{"formula": "Ru(tmm) adsorbed on Ru(0001)", "case": "tmm: trimethylenemethane", "xc": "rev-vdW-DF2", "shortest bond from adsorbate Ru to surface Ru [Å]": 2.31, "shortest C-Ru distance (adsorbate C, surface Ru) [Å]": 2.19, "intra-adsorbate Ru–C bond length [Å]": 2.12, "C-C bond length of the adsorbed species [Å]": 1.47}